We ran MVS on ordered PbS0.6Te0.4 [I-4m2, no. 119] (remark: doubtful) and found that its me* is 0.75 m_0.
We ran mBJ on Mg3BN3 [P4/mmm, no. 123] and found that its me* is 0.37 m_0.
We ran MS0 on CdZn3STe3 [R3m, no. 160] and found that its me* is 0.11 m_0.
We ran HSE06 hybrid DFT on In3BSb4 [I-42m] and found that its me* is 0.04 m_0.
We ran GGA-PBEsol on ZrPt2O6 [P-31m, no. 162] and found that its me* is 0.78 m_0.
When SrTeF6 [C2/m, no. 12] is calculated with HSE06 hybrid DFT (remark: doubtful), the me* is 1.09 m_0.
When Na2SnGeBr6 [R3, no. 146] is calculated with GGA-PBEsol (remark: doubtful), the me* is 0.58 m_0.
When Na2PbI4 [Cmmm] is calculated with GGA-PBEsol, the me* is 0.43 m_0.
When CsSr2F5 [I4/mmm] is calculated with rev-vdW-DF2, the me* is 0.52 m_0.
We ran TPSS on YScIn2N4 [I-4m2] and found that its me* is 0.18 m_0.
When Zn4SSe2Te [P3m1, no. 156] is calculated with mTASK, the me* is 0.20 m_0.
We ran HSE06 hybrid DFT on Zn2PbGeP4 [I-4] (remark: doubtful) and found that its me* is 0.34 m_0.